DFT results

Task: estimate the HSE06 result for Mo on Si's site in 4H-SiC (P63mc) (4H polytype, charge 0, spin 1, on the quasi-cubic site of Si, about C3v symmetry, nucleus: C with 4 Si at 1.88 to 1.89 Å, 4.35 Å from the atom with the most spin, mean of 6 alike).
Answer: principal ¹³C hyperfine value (smallest in size) 1.07 MHz, principal ¹³C hyperfine value (middle in size) 1.16 MHz, principal ¹³C hyperfine value (largest in size) 2.05 MHz and core-polarization part of the isotropic ¹³C hyperfine coupling -0.10 MHz

Q: What does HSE06 give for the point defect In(C) in diamond (C) (charge +1, spin 1, about C3v symmetry, nucleus: C with 4 C at 1.52 to 1.55 Å, 2.28 Å from the atom with the most spin, mean of 6 alike)?
A: The principal ¹³C hyperfine value (smallest in size) is 8.74 MHz, the principal ¹³C hyperfine value (middle in size) is 8.89 MHz, the principal ¹³C hyperfine value (largest in size) is 17.2 MHz and the core-polarization part of the isotropic ¹³C hyperfine coupling is -2.74 MHz.